1. tetragonal Cd2SeTe (space group P-4m2), neutral Se on the Te site (SeTe), 32-atom supercell, elemental reference states: MACE-MPA-0 (machine-learned potential) energy of formation -0.3 eV
2. tetragonal MnCo4Ge6 (space group I-42m): PBEsol K0 149 GPa
3. PdNiP (space group P4/nmm): LDA density of electronic states g(E) within roughly 0.2 eV on either side of the Fermi level 0.670 states/eV per atom
4. tetragonal yttrium tetraboride (space group P4/mbm), (101) slab, 6.9 Å thick film: TM (remark: doubtful: it includes the strain energy of another functional's geometry) surface energy γ 2.6 J/m^2
5. monoclinic SrAg6Zn6 (space group C2/m), substitutional Al impurity at the Zn site (AlZn) (site 1 of 2), 1 in every 12 substituted: PBEsol density of electronic states g(E) within roughly 0.4 eV on either side of the Fermi level 0.316 states/eV per atom
6. In2PSb (space group Amm2), (110) surface, 9.1 Å film: PBEsol workfunction 4.5 eV
7. cubic GdAlF6 (space group Fm-3m): r2SCAN (remark: doubtful) hole effective mass (harmonic mean over directions) 3.999 m0
8. hexagonal BaCuAs (space group P6_3/mmc), neutral Cu self-interstitial (Cu_{i}), 24 atoms/cell: PBEsol density of electronic states g(E) within roughly 0.4 eV on either side of the Fermi level 0.294 states/eV per atom
9. rhombohedral MgYLuNi9 (space group R3m): r2SCAN elastic stiffness c13 92.70 GPa, elastic stiffness c33 274.8 GPa, elastic stiffness c44 66.61 GPa, maximum local spin moment 0.402 μ_B, mixing energy relative to MgY2Ni9 and MgLu2Ni9 in the R3m structure -7.003 meV/atom, Poisson's ratio (Hill) 0.301
10. rhombohedral Ca3MnNiO6 (space group R-3c), neutral Mn on the Ni site (MnNi), 44-atom supercell, elemental reference states: HSE06 (remark: not the ground state; doubtful: it includes the strain energy of another functional's geometry) energy of formation -1.0 eV
11. tetragonal BaLa4 (space group I4/mmm), (101) slab, 7.3 Å thick film: r2SCAN surface energy γ 0.7 J/m^2
12. tetragonal Ag2GaBS4 (space group I-4), (100) slab, 13.7 Å thick film: HSE06 calculated min. direct gap 2.377 eV
13. B19 WIr (space group Pmma): r2SCAN density of electronic states g(E) within roughly 0.4 eV on either side of the Fermi level 0.608 states/eV per atom
14. tetragonal NbMo3Al4 (space group I4mm): PBEsol E_f -0.2 eV per atom
15. Pd2BiTe3 (space group P-3m1), Se substituting for Te, 1 in 18: r2SCAN cell parameter a 8.148 Å, c lattice constant 5.316 Å, ⟨dNN⟩ (dopant site, 3-fold coordination) 2.629 Å, relative change in mean atomic volume -0.708 %
16. trigonal SrMgAg2Zn2 (space group P-3m1), (11-20) slab, 6.8 Å thick film: PBEsol workfunction 3.6 eV
17. monoclinic MgCd3Te4 (space group Cm), (010) slab, 9.2 Å thick film: r2SCAN surface energy γ 0.3 J/m^2
18. Na4Ag2SbBi (space group Amm2), neutral Bi-on-Na antisite (site 2 of 2), 32-atom cell: r2SCAN average outward displacement of the defect's nearest neighbors 0.005 Å, maximum atomic displacement in the host lattice 0.151 Å
19. monoclinic PbSn3Se4 (space group Pm): r2SCAN+rVV10 mean atomic volume 27 Å3/atom
20. calcium metagermanate wollastonite, substitutional Pt impurity at the Ge site (PtGe) (site 2 of 3), 1 in every 6 substituted: r2SCAN cell parameter a 7.197 Å, b 7.483 Å, c lattice constant 8.152 Å, ⟨dNN⟩ (dopant site, 4-fold coordination) 1.928 Å, relative change in mean atomic volume -1.683 %
21. MgGeP2 (space group I-42d), As substituting for P, 1 in 16: r2SCAN cell parameter a 5.780 Å, c lattice constant 10.63 Å, ⟨dNN⟩ (dopant site, 4-fold coordination) 2.504 Å, relative change in mean atomic volume 0.685 %
22. tetragonal Sc3Pd2 (space group P4/mbm), (100) slab, 7.3 Å thick film: HSE06 workfunction 3.5 eV
23. monoclinic BaSr3Zn2 (space group C2/m), (110) slab, 4.3 Å thick film: PBEsol surface energy γ 0.5 J/m^2
24. orthorhombic InAl3SbAs3 (space group Pmm2): LDA calculated band gap Eg 0.8 eV
25. trigonal HfTiSe2Te2 (space group P3m1), substitutional As impurity at the Te site (AsTe) (site 1 of 4), 1 in every 12 substituted: HSE06+D3(BJ) density of electronic states g(E) within roughly 0.4 eV on either side of the Fermi level 0.220 states/eV per atom
26. La4InGe (space group P21/m), neutral La interstitial, 24-atom cell, from the pure elements: PET-OMat-S (machine-learned potential) energy of formation 0.6 eV
27. tetragonal Ta4CoP (space group I422), neutral P monovacancy (VP), 24 atoms/cell: r2SCAN average outward displacement of the defect's nearest neighbors -0.039 Å, maximum atomic displacement in the host lattice 0.070 Å
28. K2Li4LuScSb4 (space group C2/m): PET-OMat-S (machine-learned potential) transverse wave speed cT in a polycrystalline solid 2.087 km s⁻¹, Debye temperature from elastic wave velocities 230.2 K
29. monoclinic MgCd2Zn2S5 (space group Cm): PET-MAD-S 1.6 (machine-learned potential) Voigt–Reuss–Hill shear modulus 22.77 GPa, E_VRH 61.17 GPa, Poisson's ratio (Hill) 0.343, aggregate compressional wave velocity VP 4.868 km s⁻¹, transverse wave speed cT in a polycrystalline solid 2.381 km s⁻¹, Debye temperature from elastic wave velocities 282.8 K
30. B4P3As (space group I-42m): PBEsol (remark: doubtful: it relaxed to a cell whose proportions differ from the given one's by over 8%) calculated band gap Eg 1.1 eV
31. RuPt2O6 (space group P-31m): HLE17 density of electronic states g(E) within roughly 0.4 eV on either side of the Fermi level 0.503 states/eV per atom, spin polarization P close to the Fermi level -44.22 %, maximum local spin moment 0.588 μ_B
32. triclinic Au2C3SeS2 (space group P-1): PBEsol+D3(BJ) (remark: doubtful: it includes the strain energy of another functional's geometry) E_f 0.3 eV per atom